Simulation summary

compound & space group & functional & magnetic moment [Bohr magnetons per atom] \\
\hline
In2Cu2Pd5 & P4/mmm & r²SCAN & 0.0 \\